{"formula": "CNi6Zn2", "sg": "Fm-3m", "case": "Ag_Zn, 1 in 8", "xc": "r2SCAN meta-GGA", "substitution energy [eV]": 1.66}